Simulation summary

Hf₂CuAuZn₈ [Immm, #71] | GAM (remark: doubtful: it includes the strain energy of another functional's geometry) | enthalpy of mixing ΔH_mix from the P6/mmm end members HfAuZn₄ and HfCuZn₄ 1.188 meV atom⁻¹